Relaxed structures from a DFT study of C on Si's site near the interface of SiO2 on the polar faces of 4H-SiC (model 3)

They can include metastable forms and reference structures, such as a clean host or a free molecule. Learned potentials proposed many of the starting structures, and made any amorphous part.

A periodic cell (C92H8O62Si118, charge -1, net moment 1 μB), relaxed in r2SCAN:
280
Lattice="11.0972 0 0 -0.4268 11.089 0 -0.2774 0.1456 26.3739" pbc="T T T"
C 4.127 4.51 0.602
C 3.281 7.496 0.567
C 0.045 0.065 0.732
C 8.039 0.802 0.653
C 5.035 1.538 0.686
C 1.966 2.197 0.74
C 10.136 3.025 0.713
C 7.138 3.778 0.659
C 1.161 5.234 0.731
C 6.319 6.722 0.744
C 5.514 9.659 0.656
C 9.304 5.979 0.773
C 0.34 8.185 0.776
C 8.518 8.995 0.805
C 2.422 10.422 0.826
Si 3.722 2.764 1.229
Si 9.779 1.276 1.261
Si 6.744 2.04 1.297
Si 0.733 3.511 1.325
Si 8.854 4.255 1.306
Si 5.856 4.995 1.296
Si 2.871 5.753 1.257
Si 8.036 7.216 1.331
Si 5.019 7.953 1.285
Si 4.196 10.897 1.27
Si -0.098 6.468 1.355
Si 2.037 8.668 1.359
Si 10.237 9.458 1.395
Si 7.181 10.197 1.353
Si 1.632 0.556 1.607
C 9.738 1.288 3.184
C 6.735 2.034 3.183
C 3.73 2.773 3.154
C 0.755 3.51 3.216
C 8.862 4.248 3.199
C 5.867 4.992 3.182
C 2.892 5.743 3.167
C -0.09 6.471 3.237
C 8.024 7.228 3.214
C 5.017 7.952 3.181
C 2.049 8.676 3.245
C 7.173 10.175 3.224
C 4.177 10.899 3.184
C 10.186 9.437 3.269
C 1.623 0.555 3.395
Si 6.309 0.311 3.838
Si 8.447 2.521 3.827
Si 5.445 3.267 3.813
Si 2.466 4.013 3.822
Si 7.585 5.487 3.829
Si 4.592 6.227 3.824
Si 6.731 8.443 3.838
Si 3.353 1.059 3.878
Si 0.32 1.804 3.897
Si 10.572 4.747 3.852
Si 1.618 6.955 3.864
Si 9.734 7.707 3.87
Si 3.751 9.179 3.852
Si 0.777 9.897 3.935
Si 8.888 10.665 3.862
C 6.31 0.307 5.728
C 8.446 2.523 5.723
C 5.453 3.267 5.709
C 2.471 4.011 5.724
C 10.581 4.75 5.743
C 7.587 5.486 5.722
C 4.597 6.227 5.718
C 6.731 8.438 5.73
C 3.751 9.183 5.745
C 3.34 1.057 5.761
C 0.331 1.798 5.774
C 1.621 6.96 5.755
C 9.729 7.705 5.758
C 0.774 9.911 5.803
C 8.879 10.659 5.751
Si 6.734 2.034 6.35
Si 5.876 4.994 6.349
Si 1.622 0.563 6.401
Si 9.723 1.296 6.38
Si 3.753 2.786 6.369
Si 0.766 3.524 6.384
Si 8.873 4.253 6.356
Si 2.899 5.731 6.376
Si -0.086 6.475 6.387
Si 8.017 7.21 6.367
Si 5.025 7.946 6.37
Si 2.053 8.679 6.407
Si 10.156 9.426 6.404
Si 7.165 10.161 6.364
Si 4.182 10.905 6.38
C 6.733 2.031 8.229
C 3.747 2.785 8.247
C 8.88 4.258 8.232
C 5.874 4.995 8.231
C 8.024 7.213 8.245
C 7.167 10.155 8.242
C 1.619 0.564 8.288
C 9.729 1.293 8.251
C 0.77 3.524 8.269
C 2.897 5.733 8.264
C -0.08 6.484 8.272
C 5.021 7.941 8.254
C 2.049 8.683 8.292
C 10.161 9.432 8.285
C 4.174 10.901 8.257
Si 7.167 3.768 8.847
Si 11.001 0.07 8.929
Si 8.023 0.795 8.865
Si 5.015 1.547 8.875
Si 2.053 2.293 8.918
Si 10.152 3.017 8.885
Si 4.169 4.5 8.903
Si 1.193 5.25 8.915
Si 9.309 5.986 8.888
Si 6.318 6.718 8.878
Si 3.318 7.446 8.93
Si 0.341 8.207 8.943
Si 8.457 8.933 8.908
Si 5.458 9.665 8.883
Si 2.469 10.411 8.918
C 8.021 0.786 10.732
C 7.171 3.768 10.706
C 6.326 6.719 10.749
C -0.1 0.08 10.832
C 5.004 1.542 10.753
C 2.057 2.3 10.816
C 10.151 3.011 10.762
C 4.164 4.501 10.797
C 1.188 5.253 10.808
C 9.325 5.99 10.765
C 3.307 7.439 10.84
C 8.47 8.93 10.795
C 5.457 9.656 10.762
C 2.465 10.414 10.81
C 0.346 8.222 10.857
Si 6.735 2.034 11.289
Si 1.617 0.575 11.438
Si 9.687 1.308 11.446
Si 0.749 3.526 11.406
Si 8.876 4.263 11.36
Si 5.898 4.993 11.361
Si 8.037 7.188 11.431
Si 5.037 7.923 11.401
Si 7.174 10.151 11.379
Si 4.187 10.896 11.389
Si 3.77 2.789 11.482
Si 2.881 5.703 11.496
Si -0.083 6.49 11.461
Si 2.058 8.705 11.502
Si 10.154 9.451 11.505
C 6.728 2.001 13.084
C 8.9 4.265 13.182
C 5.877 4.986 13.177
C 7.157 10.132 13.246
C 1.621 0.606 13.321
C 0.718 3.532 13.271
C 8.047 7.171 13.289
C 5.038 7.889 13.271
C 4.207 10.881 13.264
C 9.647 1.312 13.38
C 3.793 2.78 13.449
C -0.058 6.503 13.367
C 2.087 8.731 13.446
C 2.863 5.671 13.466
C 10.166 9.475 13.461
Si 6.339 0.342 13.759
Si 6.77 8.366 13.814
Si 3.384 1.024 13.902
Si 0.27 1.831 13.854
Si 8.276 2.654 13.911
Si 5.671 3.287 13.937
Si 10.522 4.772 13.868
Si 4.645 6.138 13.877
Si 1.643 6.996 14.042
Si 9.702 7.695 13.982
Si 3.871 9.165 13.976
Si 8.795 10.673 13.991
Si 2.368 3.879 14.066
Si 7.552 5.295 14.052
Si 0.799 10.01 14.051
C 7.138 3.587 15.158
O 6.434 0.504 15.383
O 6.738 8.294 15.445
O 3.463 0.8 15.519
O 0.16 1.996 15.493
O 10.318 4.854 15.501
O 4.824 5.957 15.496
H 9.68 7.654 15.467
O 4.237 9.131 15.617
O 8.478 10.693 15.632
O 1.966 3.517 15.703
O 1.731 7.173 15.691
O 0.95 10.308 15.699
H 7.169 3.658 16.238
C 1.005 2.618 16.379
Si 7.121 11.104 16.44
Si 2.325 0.276 16.526
Si 5.59 8.751 16.483
O 1.66 1.662 17.108
Si 10.667 4.768 17.053
Si 4.744 6.065 17.086
Si 1.875 6.749 17.242
O 0.239 3.302 17.304
O 6.331 9.951 17.292
O 7.907 1.208 17.459
O 3.219 5.937 17.546
O 5.291 7.536 17.512
O 0.67 5.787 17.587
O 5.512 4.857 17.818
O 2.539 10.692 17.835
O 9.447 5.255 18.027
O 1.79 7.889 18.392
Si 7.593 1.663 18.949
O 7.015 3.167 19.044
Si 5.697 4.085 19.219
Si 9.65 6.141 19.398
O 10.492 7.554 19.404
Si 2.502 10.541 19.436
O 4.441 3.148 19.641
O 6.527 0.663 19.673
Si 0.872 8.185 19.704
O 8.986 1.611 19.783
O 8.159 6.55 19.882
O 3.788 9.614 19.855
O 1.102 9.8 19.871
O 3.01 0.92 20.137
O 10.428 5.115 20.401
O 5.937 5.197 20.374
O 5.887 7.86 20.435
Si 6.779 6.535 20.718
Si 3.833 2.162 20.785
Si 4.756 8.909 20.955
O 1.334 7.582 21.152
Si 6.271 0.568 21.279
Si 9.038 1.668 21.388
O 5.033 1.523 21.672
O 5.55 10.123 21.703
O 2.934 3.028 21.804
O 9.376 3.159 21.873
Si 10.346 4.447 21.861
O 10.139 0.654 21.988
O 7.602 1.17 21.981
O 3.808 8.086 21.969
O 2.763 5.668 22.096
O 7.168 6.442 22.296
Si 2.459 7.252 22.267
O 0.68 4.076 22.485
Si 2.28 4.229 22.652
O 9.656 5.527 22.824
O 8.758 9.642 23.244
Si 8.255 6.019 23.405
Si 9.518 11.062 23.432
O 2.036 7.6 23.833
O -0.11 11.031 24.102
O 2.683 4.198 24.236
O 8.68 7.29 24.289
Si 8.073 8.752 24.41
O 9.044 0.834 24.453
O 7.691 4.967 24.466
O 6.467 8.635 24.509
O 7.182 2.455 24.643
O 5.251 4.086 24.609
O 5.968 11.122 24.649
O 4.093 6.401 24.742
O 3.979 9.112 24.657
Si 3.185 7.733 25.028
Si 3.912 4.822 25.113
Si 7.606 1.008 25.174
Si 6.746 3.887 25.181
Si 5.395 9.689 25.175
Si 0.833 0.402 25.553
O 1.374 1.976 25.691
O 8.559 9.445 25.779
O 1.758 10.558 25.773
H 4.761 1.668 25.961
H 9.894 3.194 25.988
H 0.831 5.373 26.006
H 6.063 6.862 26.023
H 9.062 6.142 26.058
H 0.061 8.342 26.052

A periodic cell (C92H8O62Si118, charge -1, net moment 1 μB), relaxed in r2SCAN:
280
Lattice="11.0972 0 0 -0.4268 11.089 0 -0.2774 0.1456 26.3739" pbc="T T T"
C 4.126 4.506 0.597
C 3.278 7.494 0.565
C 0.043 0.063 0.732
C 8.037 0.799 0.653
C 5.034 1.537 0.686
C 1.964 2.195 0.739
C 10.135 3.024 0.713
C 7.139 3.775 0.659
C 1.159 5.232 0.73
C 6.318 6.72 0.743
C 5.511 9.655 0.655
C 9.303 5.979 0.773
C 0.338 8.185 0.776
C 8.516 8.992 0.805
C 2.421 10.421 0.826
Si 3.721 2.763 1.229
Si 9.777 1.275 1.263
Si 6.743 2.038 1.299
Si 0.732 3.509 1.326
Si 8.854 4.254 1.308
Si 5.855 4.993 1.294
Si 2.87 5.751 1.256
Si 8.035 7.214 1.333
Si 5.016 7.951 1.285
Si 4.194 10.896 1.271
Si -0.099 6.468 1.356
Si 2.036 8.668 1.36
Si 10.235 9.457 1.396
Si 7.179 10.194 1.354
Si 1.631 0.555 1.608
C 9.738 1.289 3.185
C 6.736 2.035 3.184
C 3.731 2.774 3.154
C 0.755 3.511 3.216
C 8.863 4.25 3.2
C 5.867 4.993 3.181
C 2.892 5.744 3.165
C -0.089 6.472 3.237
C 8.025 7.229 3.215
C 5.017 7.954 3.181
C 2.049 8.678 3.245
C 7.173 10.176 3.224
C 4.177 10.901 3.184
C 10.185 9.439 3.269
C 1.623 0.556 3.395
Si 6.309 0.312 3.84
Si 8.448 2.523 3.829
Si 5.446 3.269 3.814
Si 2.467 4.015 3.823
Si 7.585 5.488 3.83
Si 4.593 6.229 3.824
Si 6.732 8.445 3.839
Si 3.353 1.061 3.879
Si 0.321 1.806 3.899
Si 10.574 4.749 3.854
Si 1.619 6.957 3.865
Si 9.735 7.709 3.872
Si 3.752 9.181 3.852
Si 0.777 9.899 3.936
Si 8.888 10.666 3.864
C 6.311 0.311 5.729
C 8.449 2.527 5.724
C 5.455 3.271 5.71
C 2.474 4.015 5.724
C 10.584 4.753 5.744
C 7.59 5.49 5.722
C 4.6 6.232 5.718
C 6.734 8.443 5.729
C 3.752 9.188 5.744
C 3.342 1.061 5.762
C 0.334 1.802 5.775
C 1.624 6.965 5.755
C 9.732 7.709 5.758
C 0.775 9.916 5.803
C 8.881 10.663 5.753
Si 5.88 4.999 6.349
Si 1.625 0.568 6.404
Si 9.726 1.301 6.383
Si 6.736 2.039 6.351
Si 3.755 2.79 6.371
Si 0.77 3.529 6.387
Si 8.876 4.258 6.358
Si 2.901 5.736 6.377
Si -0.083 6.479 6.389
Si 8.02 7.214 6.367
Si 5.028 7.952 6.37
Si 2.054 8.686 6.408
Si 10.158 9.43 6.407
Si 7.167 10.166 6.366
Si 4.183 10.909 6.383
C 6.737 2.039 8.229
C 3.75 2.791 8.248
C 8.886 4.264 8.233
C 5.88 5.003 8.229
C 8.028 7.22 8.244
C 7.168 10.163 8.245
C 1.622 0.571 8.293
C 9.734 1.3 8.253
C 0.776 3.529 8.271
C 2.901 5.741 8.263
C -0.075 6.49 8.274
C 5.027 7.953 8.252
C 2.05 8.694 8.292
C 10.164 9.438 8.289
C 4.175 10.908 8.26
Si 7.173 3.776 8.849
Si -0.092 0.076 8.931
Si 8.028 0.803 8.866
Si 5.019 1.553 8.878
Si 2.058 2.3 8.925
Si 10.159 3.025 8.889
Si 4.176 4.508 8.901
Si 1.197 5.254 8.92
Si 9.313 5.992 8.89
Si 6.322 6.728 8.876
Si 3.324 7.46 8.922
Si 0.345 8.211 8.947
Si 8.458 8.941 8.908
Si 5.459 9.678 8.889
Si 2.471 10.419 8.927
C 8.029 0.798 10.732
C 7.179 3.778 10.708
C 6.33 6.733 10.747
C -0.095 0.086 10.836
C 5.011 1.55 10.753
C 2.065 2.306 10.824
C 10.162 3.021 10.767
C 4.174 4.512 10.788
C 1.196 5.258 10.811
C 9.329 5.998 10.767
C 3.318 7.463 10.817
C 8.469 8.94 10.794
C 5.456 9.679 10.772
C 2.465 10.424 10.828
C 0.35 8.224 10.864
Si 6.74 2.044 11.288
Si 1.617 0.587 11.448
Si 9.694 1.32 11.443
Si 0.763 3.531 11.428
Si 8.885 4.271 11.366
Si 5.904 5.005 11.359
Si 8.04 7.196 11.428
Si 5.042 7.942 11.396
Si 7.177 10.168 11.379
Si 4.182 10.917 11.415
Si 3.783 2.8 11.487
Si 2.899 5.733 11.473
Si -0.077 6.486 11.47
Si 2.065 8.705 11.506
Si 10.154 9.454 11.499
C 6.736 2.012 13.083
C 8.916 4.274 13.189
C 5.891 5.004 13.176
C 7.16 10.155 13.248
C 1.612 0.609 13.348
C 0.754 3.535 13.303
C 8.051 7.182 13.284
C 5.051 7.92 13.266
C 4.186 10.912 13.315
C 9.66 1.326 13.38
C 3.815 2.802 13.427
C 2.9 5.734 13.375
C -0.054 6.492 13.382
C 2.089 8.725 13.463
C 10.162 9.473 13.452
Si 6.337 0.362 13.77
Si 0.284 1.847 13.843
Si 6.78 8.385 13.805
Si 3.358 1.084 13.94
Si 8.277 2.668 13.908
Si 5.669 3.3 13.925
Si 10.55 4.753 13.884
Si 4.653 6.166 13.855
Si 1.657 6.969 14.045
Si 9.705 7.689 13.982
Si 3.874 9.176 13.989
Si 0.791 9.988 14.026
Si 8.799 10.685 13.982
Si 2.454 3.996 14.097
Si 7.562 5.306 14.052
C 7.136 3.591 15.156
O 6.439 0.522 15.398
O 6.758 8.323 15.436
O 10.33 4.744 15.53
O 4.814 6.011 15.48
H 9.677 7.653 15.468
O 3.287 0.924 15.59
O 0.021 1.961 15.551
O 2.211 3.94 15.647
O 4.246 9.139 15.634
O 8.495 10.718 15.631
O 1.687 7.066 15.709
O 0.906 10.229 15.694
H 7.16 3.663 16.236
Si 7.131 11.111 16.441
Si 2.25 0.17 16.541
Si 5.611 8.75 16.484
C 0.443 2.169 16.724
Si 10.64 4.678 17.076
Si 4.776 6.063 17.073
Si 1.871 6.578 17.237
O 1.274 1.371 17.285
O 6.347 9.958 17.295
O 7.941 1.206 17.468
O -0.106 3.063 17.475
O 5.354 7.525 17.508
O 0.787 5.476 17.649
O 3.287 5.963 17.626
O 5.553 4.842 17.788
O 2.539 10.652 17.829
O 9.443 5.279 18
O 1.676 7.768 18.341
Si 7.596 1.653 18.957
O 7.008 3.15 19.056
Si 5.678 4.064 19.191
Si 9.613 6.105 19.407
O 10.445 7.515 19.43
Si 2.496 10.492 19.436
O 4.422 3.108 19.593
O 6.539 0.637 19.666
Si 0.846 8.117 19.684
O 8.987 1.616 19.798
O 3.784 9.572 19.84
O 1.099 9.735 19.835
O 8.118 6.487 19.883
O 2.995 0.881 20.12
O 10.389 5.051 20.381
O 5.88 5.164 20.368
O 5.874 7.826 20.451
Si 6.742 6.485 20.726
Si 3.821 2.137 20.754
Si 4.747 8.881 20.958
O 1.321 7.539 21.14
Si 6.264 0.547 21.269
Si 9.026 1.656 21.406
O 5.021 1.503 21.643
O 5.535 10.104 21.693
O 2.924 3.01 21.771
O 9.361 3.142 21.913
Si 10.336 4.425 21.863
O 10.13 0.638 21.991
O 7.588 1.151 21.983
O 3.787 8.076 21.97
O 2.764 5.65 22.094
O 7.144 6.383 22.3
Si 2.445 7.23 22.266
O 0.679 4.06 22.472
Si 2.282 4.206 22.639
O 9.66 5.534 22.803
O 8.752 9.632 23.245
Si 8.253 5.997 23.4
Si 9.512 11.05 23.439
O 2.021 7.589 23.829
O -0.115 11.025 24.105
O 2.698 4.168 24.22
O 8.663 7.278 24.275
Si 8.062 8.741 24.409
O 9.036 0.827 24.452
O 7.727 4.936 24.469
O 6.456 8.627 24.505
O 7.165 2.441 24.644
O 5.265 4.104 24.602
O 5.963 11.112 24.647
O 4.077 6.395 24.735
O 3.97 9.105 24.653
Si 3.173 7.728 25.025
Si 3.913 4.815 25.106
Si 7.598 0.999 25.176
Si 6.753 3.88 25.184
Si 5.386 9.681 25.175
Si 0.831 0.4 25.555
O 1.37 1.975 25.69
O 8.553 9.432 25.776
O 1.757 10.558 25.772
H 4.761 1.667 25.961
H 9.893 3.193 25.988
H 0.829 5.373 26.005
H 6.062 6.861 26.022
H 9.06 6.141 26.058
H 0.059 8.342 26.052

A periodic cell (C92H8O62Si118, charge -2), relaxed in r2SCAN:
280
Lattice="11.0972 0 0 -0.4268 11.089 0 -0.2774 0.1456 26.3739" pbc="T T T"
C 4.122 4.49 0.574
C 3.272 7.483 0.579
C 0.039 0.045 0.747
C 8.039 0.782 0.657
C 5.032 1.519 0.689
C 1.959 2.175 0.746
C 10.132 3.004 0.726
C 7.144 3.763 0.66
C 1.154 5.212 0.737
C 5.514 9.642 0.676
C 9.299 5.96 0.785
C 6.316 6.704 0.754
C 0.334 8.165 0.788
C 8.512 8.973 0.81
C 2.416 10.404 0.838
Si 3.718 2.748 1.219
Si 2.869 5.733 1.249
Si 9.772 1.254 1.271
Si 6.745 2.022 1.293
Si 0.728 3.489 1.333
Si 8.851 4.235 1.316
Si 5.851 4.973 1.286
Si 8.031 7.197 1.339
Si 5.013 7.936 1.292
Si 4.192 10.878 1.278
Si -0.104 6.447 1.362
Si 2.031 8.65 1.37
Si 10.228 9.438 1.402
Si 7.179 10.179 1.361
Si 1.625 0.535 1.616
C 9.731 1.264 3.198
C 6.73 2.01 3.188
C 3.723 2.75 3.155
C 0.747 3.486 3.227
C 8.856 4.224 3.211
C 5.859 4.967 3.182
C 2.886 5.718 3.168
C -0.097 6.446 3.247
C 8.018 7.204 3.226
C 5.01 7.929 3.192
C 7.169 10.152 3.236
C 4.17 10.877 3.194
C 2.039 8.654 3.258
C 10.177 9.413 3.28
C 1.615 0.531 3.406
Si 6.303 0.286 3.847
Si 8.44 2.496 3.837
Si 5.438 3.242 3.815
Si 2.46 3.988 3.826
Si 7.577 5.461 3.836
Si 4.584 6.201 3.827
Si 6.725 8.42 3.847
Si 3.344 1.036 3.884
Si 0.312 1.779 3.91
Si 10.566 4.723 3.863
Si 1.612 6.93 3.87
Si 9.727 7.683 3.882
Si 3.743 9.156 3.86
Si 0.767 9.874 3.947
Si 8.881 10.64 3.877
C 6.301 0.277 5.74
C 8.438 2.494 5.736
C 5.443 3.237 5.716
C 2.462 3.982 5.73
C 7.579 5.457 5.731
C 4.587 6.198 5.724
C 6.724 8.412 5.74
C 3.329 1.027 5.77
C 0.321 1.769 5.789
C 10.572 4.721 5.756
C 1.611 6.933 5.762
C 9.721 7.677 5.772
C 3.739 9.155 5.754
C 0.76 9.884 5.818
C 8.871 10.631 5.768
Si 1.611 0.534 6.42
Si 9.714 1.267 6.399
Si 6.726 2.004 6.36
Si 3.741 2.754 6.378
Si 0.758 3.495 6.398
Si 8.865 4.223 6.37
Si 5.867 4.965 6.355
Si 2.886 5.702 6.383
Si -0.095 6.445 6.401
Si 8.008 7.181 6.376
Si 5.016 7.918 6.375
Si 2.039 8.652 6.418
Si 10.144 9.397 6.427
Si 7.157 10.133 6.382
Si 4.17 10.875 6.391
C 6.725 1.995 8.238
C 8.872 4.222 8.249
C 5.864 4.963 8.234
C 1.604 0.531 8.31
C 9.719 1.259 8.271
C 3.732 2.748 8.254
C 0.76 3.488 8.282
C 2.879 5.701 8.268
C -0.092 6.448 8.287
C 8.012 7.179 8.255
C 5.012 7.913 8.256
C 2.031 8.654 8.3
C 10.145 9.396 8.314
C 7.158 10.123 8.265
C 4.158 10.867 8.268
Si 8.015 0.762 8.892
Si 5.006 1.511 8.884
Si 2.037 2.26 8.946
Si 10.149 2.979 8.91
Si 7.154 3.731 8.855
Si 4.153 4.466 8.898
Si 1.176 5.209 8.938
Si 9.295 5.953 8.902
Si 6.305 6.689 8.881
Si 3.307 7.42 8.926
Si 8.44 8.891 8.936
Si 5.444 9.637 8.898
Si 2.454 10.376 8.944
Si 0.329 8.166 8.968
Si 10.56 11.125 8.959
C 7.155 3.731 10.713
C 8.016 0.75 10.765
C 4.998 1.505 10.752
C 2.039 2.26 10.845
C 10.152 2.967 10.788
C 4.142 4.465 10.774
C 1.168 5.205 10.83
C 9.305 5.953 10.78
C 6.309 6.692 10.752
C 3.301 7.417 10.812
C 8.446 8.876 10.839
C 5.442 9.632 10.774
C 2.445 10.373 10.84
C 0.33 8.169 10.882
C 10.55 11.126 10.865
Si 6.721 1.996 11.31
Si 8.874 4.217 11.35
Si 5.861 4.963 11.331
Si 5.017 7.903 11.405
Si 7.153 10.116 11.412
Si 4.167 10.869 11.416
Si 1.596 0.538 11.479
Si 9.681 1.276 11.5
Si 3.765 2.751 11.479
Si 0.742 3.482 11.494
Si 2.872 5.692 11.474
Si -0.1 6.431 11.499
Si 8.011 7.131 11.461
Si 2.048 8.645 11.524
Si 10.139 9.402 11.53
C 6.717 1.975 13.113
C 5.836 4.977 13.143
C 8.893 4.224 13.161
C 5.023 7.882 13.267
C 7.14 10.093 13.275
C 4.182 10.865 13.293
C 1.597 0.55 13.356
C 3.805 2.752 13.394
C 0.727 3.485 13.382
C 2.871 5.692 13.353
C -0.098 6.425 13.4
C 8.007 7.088 13.38
C 9.644 1.289 13.457
C 2.07 8.641 13.467
C 10.138 9.416 13.465
Si 6.321 0.314 13.803
Si 3.351 1.029 13.919
Si 8.269 2.637 13.914
Si 5.62 3.278 13.896
Si 7.518 5.238 13.906
Si 4.596 6.144 13.867
Si 6.727 8.339 13.873
Si 0.291 1.784 14.006
Si 10.502 4.696 13.987
Si 9.702 7.64 14.033
Si 3.841 9.144 13.989
Si 0.793 9.915 14.031
Si 8.779 10.626 14.037
Si 2.472 3.96 14.1
Si 1.607 6.881 14.089
C 7.122 3.712 15.124
O 6.468 0.535 15.409
O 3.354 0.842 15.539
O 4.753 6.051 15.483
H 9.681 7.632 15.511
O 6.674 8.248 15.495
O 2.458 3.968 15.65
O 10.104 4.719 15.579
O 4.215 9.174 15.612
O 0.17 1.829 15.663
O 1.523 6.85 15.739
O 0.991 10.07 15.666
O 8.453 10.571 15.655
H 7.123 3.717 16.207
Si 2.213 0.173 16.464
Si 5.533 8.773 16.529
Si 7.147 11.13 16.501
C 0.929 1.508 16.772
Si 4.611 6.084 17.087
Si 10.131 4.651 17.226
O 8.106 1.3 17.298
Si 1.616 6.222 17.26
O 6.307 9.975 17.308
O 5.123 7.579 17.532
O 0.601 5.006 17.579
O 3.133 5.845 17.629
O 5.54 4.955 17.747
O 0.729 2.03 17.828
O 9.34 3.388 17.781
O 2.502 10.776 17.8
O 9.416 6.008 17.873
O 1.353 7.446 18.35
Si 8.244 2.271 18.603
O 7.196 3.476 19.022
Si 5.757 4.158 19.136
O 6.94 1.046 19.444
O 4.505 3.158 19.427
Si 9.512 6.436 19.425
Si 2.541 10.581 19.393
O 9.348 1.814 19.737
O 10.319 7.826 19.718
Si 0.817 8.134 19.71
O 3.849 9.661 19.707
O 1.203 9.721 19.769
O 8.018 6.678 19.96
O 3.063 0.946 20.126
O 10.27 5.232 20.253
O 5.812 5.24 20.358
O 5.787 7.875 20.543
Si 3.945 2.231 20.64
Si 6.655 6.543 20.785
Si 6.514 0.8 20.945
Si 4.797 9.1 20.902
O 1.394 7.556 21.136
Si 9.219 1.759 21.32
O 5.713 10.336 21.398
O 5.21 1.656 21.454
O 3.076 3.168 21.657
Si 10.426 4.594 21.726
O 7.756 1.328 21.884
O 9.65 3.199 21.917
O 10.213 0.648 21.981
O 3.762 8.453 21.993
O 3.072 5.846 22.073
O 0.855 4.427 22.224
Si 2.565 7.389 22.233
O 7.085 6.352 22.357
Si 2.45 4.399 22.485
O 9.683 5.615 22.735
O 8.741 9.64 23.247
Si 8.274 5.99 23.378
Si 9.508 11.064 23.403
O 2.074 7.625 23.815
O 2.754 4.26 24.108
O -0.134 10.993 24.123
O 8.647 7.268 24.29
Si 8.063 8.738 24.403
O 9.045 0.829 24.451
O 7.831 4.888 24.465
O 6.454 8.624 24.52
O 5.316 4.169 24.594
O 7.14 2.426 24.661
O 3.964 9.14 24.703
O 5.968 11.106 24.665
O 4.125 6.441 24.777
Si 3.183 7.748 25.032
Si 3.938 4.848 25.064
Si 7.608 0.99 25.166
Si 6.793 3.888 25.169
Si 5.397 9.682 25.191
Si 0.816 0.382 25.557
O 1.359 1.96 25.7
O 8.554 9.417 25.785
O 1.744 10.544 25.79
H 4.765 1.644 25.964
H 9.887 3.172 26.001
H 0.82 5.347 26.012
H 6.061 6.855 26.033
H 9.049 6.121 26.068
H 0.055 8.323 26.064
